{"formula": "Y4GaTeSe2", "sg": "P2/m", "case": "Sn substituting for Ga, 1 in 4", "xc": "GGA-PBEsol", "substitutional energy [eV]": -0.31}
{"formula": "TiV7 intermetallic", "sg": "R-3m", "case": "Mo_Ti, 1 in 4", "xc": "PET-OMAD-S (machine-learned potential)", "substitutional energy [eV]": -0.67}
{"formula": "ordered SnS1.6Se0.4", "sg": "P-3m1", "case": "Br_S (site 3 of 4), 1 in 24", "xc": "BEEF-vdW", "remark": "doubtful: it includes the strain energy of another functional's geometry", "substitutional energy [eV]": -0.03}
{"formula": "ordered AlAs0.25Sb0.75", "sg": "I-42m", "case": "Sn_Al (site 1 of 2), 1 in 16", "xc": "GGA-PBEsol", "substitutional energy [eV]": 1.00}
{"formula": "TiGaAl intermetallic", "sg": "I4_1/amd", "case": "Nb_Ti, 1 in 8", "xc": "LDA", "remark": "doubtful: it includes the strain energy of another functional's geometry", "substitutional energy [eV]": 0.38}
{"formula": "rutile GeO2", "case": "Se_Ge, 1 in 16", "xc": "GGA-PBEsol", "substitutional energy [eV]": 4.41}
{"formula": "yttrium scandium telluride Y2ScTe2", "sg": "P4/mbm", "case": "Hf_Y, 1 in 12", "xc": "PET-MAD-S 1.6 (machine-learned potential)", "substitutional energy [eV]": 1.73}
{"formula": "molybdenum nickel phosphide MoNiP", "sg": "Pnma", "case": "Cr_Mo, 1 in 8", "xc": "vdW-DF-cx", "remark": "doubtful: it includes the strain energy of another functional's geometry", "substitutional energy [eV]": 0.17}
{"formula": "titanium vanadium carbide Ti3VC3", "sg": "Cmcm", "case": "Ta_Ti (site 2 of 2), 1 in 12", "xc": "GGA-PBEsol", "substitutional energy [eV]": 0.03}
{"formula": "barium uranium copper oxide Ba2UCuO6", "sg": "I4/m", "case": "H_O (4-fold site), 1 in 18", "xc": "SevenNet-0 (machine-learned potential)", "substitutional energy [eV]": 3.11}
{"formula": "BaSrCa2Cu intermetallic", "sg": "P2/m", "case": "La_Ba, 1 in 6", "xc": "GGA-PBEsol", "substitutional energy [eV]": 0.78}
{"formula": "4Hc-TaSe2", "sg": "P6_3mc", "case": "Sn_Ta (site 1 of 2), 1 in 12", "xc": "HSE06+D3(BJ)", "remark": "doubtful: it includes the strain energy of another functional's geometry", "substitutional energy [eV]": 3.69}